Zr4NbPd3, (110) film, about 7 Å thick by HISS+SOC → computed bandgap 0.0 eV
LaAgF4 (space group P4/mmm), (101) surface, 13.2 Å film by vdW-DF-cx → computed bandgap 2.9 eV